First-principles data

At the r2SCAN level, KCuS in P4/nmm shows a volume of 20.3 Å³ per atom.
At the r2SCAN level, Sc2IrO6 in P312, no. 149 shows a largest atomic moment of 1.04 μB, a magnetisation of 0.00 T and a lead of parallel spins over the best other order of -106.9 meV per magnetic atom.
According to HSE06, Mg3Br4Cl2 in C2/m, no. 12 has a calculated band gap of 5.91 eV.
According to r2SCAN+U, Ag3NiF6 in Pmma has a formation energy of -1.48 eV per atom.
According to r2SCAN, BeB3O5F in Pc, no. 7 has a volume of 7.9 Å³ per atom.
According to r2SCAN+rVV10, MnRhP in P4/nmm, no. 129 has a density of 7.55 g/cm³, an energy above competing phases of 127 meV/atom, a cohesive energy of 4.91 eV/atom and a states at Fermi level of 0.25 per eV per atom.
According to r2SCAN, K2Ba4W2O11 in P1 has a formation energy of -2.70 eV per atom.
At the r2SCAN level, B6As in R-3m, no. 166 shows a formation energy of -0.21 eV per atom.
According to r2SCAN+rVV10, EuRu2P2 in I4/mmm has a volume of 16.9 Å³ per atom.
At the DD-r2SCANH with spin-orbit coupling level, LiBaF3 in P63/mmc shows an excess of the least direct gap over the band gap by DD-r2SCANH of 0.08 eV.
According to r2SCAN+rVV10, Tl2HfCl6 in P21/c, no. 14 has a volume of 27.1 Å³ per atom.
According to PBE, Hf4OsCu3 in P4/mmm, no. 123 has a calculated band gap of 0.00 eV.
At the r2SCAN level, LiOsN2 in P63/mmc shows a formation energy of -0.02 eV per atom.
According to r2SCAN, Heusler ScNi2Al has a calculated band gap of 0.00 eV.
According to HSE06, Ba3Pt3F16 in P-1, no. 2 has a calculated band gap of 3.17 eV.
At the r2SCAN level, Tl5BiO4 in P-1 (no spin) shows a formation energy of -0.79 eV per atom.